Computed values

DFT (PBEsol) run on bare Cu(111), band of the symmetric Cu-O stretch of O bonded to three Cu (mixed with the antisymmetric Ru-O stretch of O bonded to three Cu and Ru; one mode per cell) at the reacting site after the step RuO4 → RuO3* + O*, 0.9 nm² cell (remark: the product may have lower forms) finished: mean internuclear distance r of the bonds taking part in the stretch = 1.867 Å
r2SCAN on HSE06 geometries run on hafnium orthosilicate in #141, complex of P on the Si site and P on the Si site, charge -1, spin 1/2, about C1 symmetry, nucleus: Si with 4 O at 1.61 to 1.63 Å, 5.48 Å from the atom with the most spin (remark: this charge is never the stable one) finished: net unpaired spin inside the atomic Voronoi polyhedron = 0.001 electrons
LAK on r2SCAN geometries run on amorphous Ga-Zn-O with Ga:Zn = 5:1, O atom (bonded to 3 Ga at 1.88 to 1.91 Å), melt-quench model no. 5, without defects (remark: such values missed their lab check; a learned potential made the glass) finished: C_Q(¹⁷O) = 5.60 MHz
DFT (r2SCAN) run on ferroelectric orthorhombic hafnium dioxide, complex of a vacant O site and H at an interstitial site, q = -1, 4-coordinate O site, point group C1 finished: average H–Hf bond length over 2 bonds to the defect H = 1.943 Å, total spin magnetic moment = 0 μ_B
HISS run on •N≡Ga3 dangling bond with an added F, near the interface of Si3N4 on polar-face GaN, interface 2 (Si3N4 on N-polar GaN(000-1)), 1.1 Å into the GaN (remark: one site in one model; a lower structure may be missing; the passivant doesn't stay bonded at the defect; the defect moves or rebonds away from this site; its depth differs with its charge; the same calculation in HSE06 missed its lab check) finished: -1/-2 trap level above the GaN valence band edge = 2.17 eV
r2SCAN ΔSCF run on hexagonal lanthanum(III) oxide, complex of Al on the La site and Al on the La site, charge 0, atom: O with 2 Al at 1.81 to 1.86 Å and 2 La at 2.56 to 2.57 Å, 1.8 Å from the defect (remark: such values missed their lab check) finished: ΔEB(O 1s) relative to the same site in the perfect lattice = 1.30 eV, ΔEB(O 1s) relative to the perfect-crystal O site average = 1.43 eV, initial-state O 1s binding-energy shift with respect to the corresponding site in the pristine crystal = 0.57 eV, final-state contribution to the O 1s core-level shift relative to the same site in the perfect crystal = 0.73 eV
HISS + one-dimensional multiphonon theory with HSE06 coupling run on anatase TiO2 in I41/amd, vacancy of Ti, net spin 2 μB at charge 0 and 1 μB at charge -1, in a metastable form at charge 0 (remark: one charge is never the lowest (negative U); one vibration describes it poorly; the carrier changes its orbital on the way; the host also self-traps holes; from an extrapolated curve; such values missed their lab check badly, and real capture can be far faster) finished: direct multiphonon hole capture cross-section at 300 K, charge state -1 = 1.7e-14 cm²
PW6B95-D3(BJ)//ωB97X-D3(BJ) run on gas-phase formation of Mo(CH2CHCH2)3(CH3) and Al(CH2CHCH2)(CH3)2 from Mo(CH2CHCH2)4 and Al(CH3)3 via ligand exchange (remark: not checked against measurements; the saddle lies below the separated products; part of the path wasn't followed, so the barrier may be higher) finished: enthalpy barrier at 298 K with respect to the free reactants on the singlet potential energy surface = 73.1 kJ/mol
r2SCAN+rVV10 run on unsupported 6-cation-layer ZrO2 (001) slab cleaved from the monoclinic P21/c phase, p(2×1), clean surfaces, 2 substitutional Sc at Zr sites with 1 O vacancy per 54 Å² cell, dopants in the surface cation layer (remark: not checked against measurements) finished: ⟨ECoN⟩ of Sc = 4.05, average nearest-neighbor bond length of Sc = 1.999 Å, mean Bader charge qB of scandium = 2.04 e, Sc–Sc NN distance = 3.78 Å, distance from the O vacancy to the nearest Sc atom = 2.32 Å, mean per-bond change in bond vector at large distances from the dopants = 0.02 Å
DD-r2SCAN run on alpha-aluminium oxide, complex of Ga on the Al site and H at an interstitial site, spin-polarized, total moment 0 μB at charge state +1 and 1 μB at charge state 0, not the lowest-energy structure but a metastable one at charge state +1 (remark: one charge is never the lowest (negative U); such values missed their lab check) finished: vertical optical ionization energy, electron to the conduction band, initial charge state 0 = 7.82 eV, vertical emission energy for radiative capture of a hole by the defect in charge state 0 = 2.33 eV
DFT (PBEsol) run on H diffusion along the coincidence interface of Ru(0001) with O-terminated α-quartz SiO2(0001), matched at 13:4 surface cells, rotated by 13.9°, SiO2 strained by -0.9% and -0.9% (remark: the same calculation in r2SCAN missed its lab check; an idealized interface) finished: ΔE_sub of H relative to the most stable H state there = 1.21 eV
rev-vdW-DF2 run on uncoated rutile-phase SnO2(110), ordered monolayer of the thiol C11H24OS (R-SH → RS* + H*, R = 11-hydroxyundecyl, H* on a surface anion), surface density 4.66 molecules per nm², 2 in each cell (remark: this kind of calculation missed its lab check; sensitive to the slab's thickness; such tilts were far too large) finished: average inclination of the tails to the substrate normal = 31.5 °